First-principles data

We ran GGA-PBEsol on HfRuTiN3 [Imm2] and found that its formation energy is -1.2 eV/atom.
When SbBP2 [#164] is calculated with LDA (remark: doubtful: it includes the strain energy of another functional's geometry), the formation energy is 0.0 eV/atom.